DFT results

According to r2SCAN meta-GGA, SrGe5Te6 (space group C2/m) has a V/N of 29.3 Å³/atom.
According to mBEEF, orthorhombic V3WN4 (space group Pmm2) has an electronic DOS in a window of about ±0.2 eV centered on the Fermi energy of 0.315 states/eV per atom.
At the PET-OMat-S (machine-learned potential) level, cubic SnHfMg4O8 (space group F-43m) shows a compression modulus of 149 GPa.
At the r2SCAN+rVV10 level, Nb3Sn2S5Se5 (space group P3m1) shows an E_form of -0.82 eV/atom.
According to PET-OMat-S (machine-learned potential), hexagonal RhRu (space group P-6m2) has an E_form of 0.03 eV/atom.
According to r2SCAN meta-GGA, B2AsP (space group P-4m2) (1 + 1 superlattice) has a volumetric mass density of 4.188 g cm⁻³, an average nearest-neighbor distance of 2.001 Å, an a-axis length of 3.293 Å, a unit-cell parameter c of 4.663 Å, a mean separation ⟨d⟩ between phosphorus and its 4 closest neighbors of 1.984 Å and a mean separation ⟨d⟩ between arsenic and its 4 closest neighbors of 2.051 Å.
According to PET-OMAD-S+D3(BJ) (machine-learned potential), rhombohedral GaZn3AlSe6 (space group R3m) (remark: without LO-TO splitting) has a highest phonon wavenumber at q = 0 (without LO–TO splitting) of 362 cm⁻¹.
At the DFT (PBEsol) level, orthorhombic Mo4WTa (space group Cmmm) (-3% biaxial strain in the (010) plane, other dimensions held) shows an electronic DOS in a window of about ±0.2 eV centered on the Fermi energy of 0.475 states/eV per atom, a strain energy Es of 63.47 meV/atom and an avg. in-plane stress (+ = tension) of -23.01 GPa.